Crystal	Space group	Method	Remark	Mixing enthalpy with respect to Fm-3m Cs2AgInBr6 and Fm-3m Rb2AgInBr6 [meV/atom]
CsRbAgInBr6	F-43m	HSE	doubtful: it includes the strain energy of another functional's geometry	0.456